[BEEF-vdW on rescaled rev-vdW-DF2 geometries] Ga_Si defect 0.6 Å beneath the Ni-terminated (100) surface of δ-Ni2Si, lattice constants ordered b < a < c (remark: the same calculation in rev-vdW-DF2 missed its lab check on pure metals; the clean slab may be magnetic): substitution energy of Ga for Si (Ga referenced to gas-phase GaH3 minus 3/2 H2, Si to solid Si) = -0.95 eV
[BEEF-vdW on rescaled rev-vdW-DF2 geometries] S_Si in CoSi2(111) (Si termination, depth 1.5 Å) (remark: the same calculation in rev-vdW-DF2 missed its lab check on pure metals; the thin clean slab is slightly more stable with its upper planes slid): E_sub (S from H2S(g) − H2(g), Si to Si(s)) = 0.99 eV, segregation energy E_seg with respect to the same type of site at a depth of 6.1 Å (negative if this site is favoured) = -0.09 eV
[BEEF-vdW on rescaled rev-vdW-DF2 geometries] Pd(100) slab with a single In-for-Pd substitution at 3.9 Å depth (remark: the same calculation in rev-vdW-DF2 missed its lab check on pure metals): substitution energy of In for Pd (In referenced to gas-phase InH3 minus 3/2 H2, Pd to solid Pd) = -3.98 eV
[RPBE on rescaled rev-vdW-DF2 geometries] substitutional B at a lattice site 4.5 Å below the stepped Rh(211) surface, structural relaxation displaces boron from the site (remark: the same calculation in rev-vdW-DF2 missed its lab check on pure metals): substitution energy of B for Rh (B referenced to gas-phase BH3 minus 3/2 H2, Rh to solid Rh) = 0.23 eV
[r2SCAN+rVV10 on rescaled rev-vdW-DF2 geometries] Mo(100) slab with a single S-for-Mo substitution at 4.6 Å depth (remark: the same calculation in rev-vdW-DF2 missed its lab check on pure metals): E_sub (S from H2S(g) − H2(g), Mo to Mo(s)) = 1.91 eV
[RPBE on rescaled rev-vdW-DF2 geometries] S substituting for one Mo atom at a depth of 1.1 Å in Si-terminated tetragonal MoSi2(112), structural relaxation displaces sulfur from the site (remark: the same calculation in rev-vdW-DF2 missed its lab check on pure metals; metastable, as the impurity lies lower away from the site): E_sub (S from H2S(g) − H2(g), Mo to Mo(s)) = 2.51 eV, segregation energy E_seg with respect to the same type of site at a depth of 5.0 Å (negative if this site is favoured) = -2.62 eV
[PBEsol on r2SCAN geometries] Mo_Ti substitutional defect in amorphous Ti42Si8N50, average over sites (remark: not checked against measurements; a learned potential made the glass): ΔE_sub, reference: bulk Mo, bulk Ti = 2.21 eV
[RPBE on rescaled rev-vdW-DF2 geometries] N substituting for one Ni atom at a depth of 4.0 Å in Ni/Si-terminated NiSi(111), b < a < c setting, N relaxes off-site (remark: the same calculation in rev-vdW-DF2 missed its lab check on pure metals): N-for-Ni substitutional energy with μ(N) = E(NH3, gas) − (3/2)E(H2, gas) and μ(Ni) = E(FM bulk Ni) per atom = 2.84 eV
[r2SCAN+rVV10 on rescaled rev-vdW-DF2 geometries] one nitrogen atom incorporated on the tantalum sublattice of TaSi2 at 3.3 Å below the silicon-terminated (10-12) face, structural relaxation displaces nitrogen from the site (remark: the same calculation in rev-vdW-DF2 missed its lab check on pure metals): substitution energy of N for Ta (N referenced to gas-phase NH3 minus 3/2 H2, Ta to solid Ta) = 4.52 eV, segregation energy E_seg with respect to the same type of site at a depth of 4.2 Å (negative if this site is favoured) = -0.76 eV
[rev-vdW-DF2] Mg_Si in NbSi2(10-12) (Si termination, depth 4.1 Å) (remark: this method missed its lab check on pure metals): E_sub (Mg replacing Si, solid Mg and Si as references) = 1.58 eV
[BEEF-vdW on rescaled rev-vdW-DF2 geometries] Ru(0001) slab with a single S-for-Ru substitution at 4.2 Å depth (remark: the same calculation in rev-vdW-DF2 missed its lab check on pure metals): E_sub (S from H2S(g) − H2(g), Ru to Ru(s)) = 1.97 eV
[RPBE on rescaled rev-vdW-DF2 geometries] substitutional C at a lattice site 2.2 Å below the stepped Ir(211) surface, structural relaxation displaces carbon from the site (remark: the same calculation in rev-vdW-DF2 missed its lab check on pure metals): ΔE_f(C_Ir) vs. CH4(g) − 2 H2(g) and solid Ir = 2.13 eV, segregation energy E_seg with respect to the same type of site at a depth of 4.6 Å (negative if this site is favoured) = -2.19 eV
[BEEF-vdW on rescaled rev-vdW-DF2 geometries] one phosphorus atom incorporated on the nickel sublattice of NiAl at 4.3 Å below the aluminum-terminated (100) face (remark: the same calculation in rev-vdW-DF2 missed its lab check on pure metals; the clean slab may be magnetic): P-for-Ni substitutional energy with μ(P) = E(PH3, gas) − (3/2)E(H2, gas) and μ(Ni) = E(FM bulk Ni) per atom = 2.14 eV
[BEEF-vdW on rescaled rev-vdW-DF2 geometries] Si in place of one W atom 3.1 Å below the Si-terminated tetragonal WSi2(112) surface, structural relaxation displaces silicon from the site (remark: the same calculation in rev-vdW-DF2 missed its lab check on pure metals; a host atom moved far off its site): E_sub (Si replacing W, solid Si and W as references) = 3.05 eV, segregation energy E_seg with respect to the same type of site at a depth of 5.1 Å (negative if this site is favoured) = -0.57 eV
[RPBE on rescaled rev-vdW-DF2 geometries] substitutional Hf at the Si site 1.4 Å below the Si-terminated (011) surface of MnP-type RhSi, lattice constants ordered b < a < c (remark: the same calculation in rev-vdW-DF2 missed its lab check on pure metals; a whole plane shifted sideways, so it may depend on the slab's size): E_sub (Hf replacing Si, solid Hf and Si as references) = 1.05 eV
[RPBE on rescaled rev-vdW-DF2 geometries] Ge in place of one Ti atom 4.2 Å below the Al-terminated γ-TiAl(110) surface, indices of the four-atom cell (remark: the same calculation in rev-vdW-DF2 missed its lab check on pure metals): E_sub (Ge replacing Ti, solid Ge and Ti as references) = 0.16 eV
[PBEsol on r2SCAN geometries] Ti_Ta substitutional defect in amorphous Ta50Si20N30, average over sites (remark: not checked against measurements; a learned potential made the glass): ΔE_sub, reference: bulk Ti, bulk Ta = -0.73 eV
[r2SCAN+rVV10 on rescaled rev-vdW-DF2 geometries] one substitutional chlorine atom on the titanium sublattice 2.8 Å beneath the Si/Ti-terminated (131) facet of TiSi2 in the C54 structure, off-site relaxation of Cl, indices for a cell with a < b < c (remark: the same calculation in rev-vdW-DF2 missed its lab check on pure metals; metastable, as a structure with a displaced host atom lies over 1 eV lower): incorporation energy of Cl in place of Ti (Cl supplied by gaseous HCl minus ½ H2, displaced atom going to crystalline Ti) = 5.29 eV
[rev-vdW-DF2] Si substituting for one Rh atom at a depth of 4.3 Å in Al/Rh-terminated RhAl(110) (remark: this method missed its lab check on pure metals): E_sub (Si replacing Rh, solid Si and Rh as references) = 3.45 eV
[BEEF-vdW on rescaled rev-vdW-DF2 geometries] Cu(100) slab with a single S-for-Cu substitution at 3.6 Å depth (remark: the same calculation in rev-vdW-DF2 missed its lab check on pure metals): E_sub (S from H2S(g) − H2(g), Cu to Cu(s)) = 0.77 eV, segregation energy E_seg with respect to the same type of site at a depth of 5.4 Å (negative if this site is favoured) = 0.07 eV
[r2SCAN+rVV10 on rescaled rev-vdW-DF2 geometries] Ta substituting for one Sc atom at a depth of 4.9 Å in Al/Sc-terminated Al3Sc(111) (remark: the same calculation in rev-vdW-DF2 missed its lab check on pure metals): E_sub (Ta replacing Sc, solid Ta and Sc as references) = 0.87 eV
[rev-vdW-DF2] Ni in place of one W atom in the top plane of the W(100) surface (remark: this method missed its lab check on pure metals): substitutional formation energy referenced to ferromagnetic solid Ni and to solid W = -0.80 eV, segregation energy E_seg with respect to the same type of site at a depth of 4.6 Å (negative if this site is favoured) = -1.96 eV
[RPBE on r2SCAN geometries] Re_Ta substitutional defect in amorphous Ta4N5, average over sites (remark: not checked against measurements; a learned potential made the glass): ΔE_sub, reference: bulk Re, bulk Ta = 2.45 eV
[rev-vdW-DF2] Al substituting for one Si atom at a depth of 0.7 Å in Si/Ti-terminated TiSi(210), axes b < c < a (remark: this method missed its lab check on pure metals): E_sub (Al replacing Si, solid Al and Si as references) = 1.02 eV, segregation energy E_seg with respect to the same type of site at a depth of 5.0 Å (negative if this site is favoured) = 0.09 eV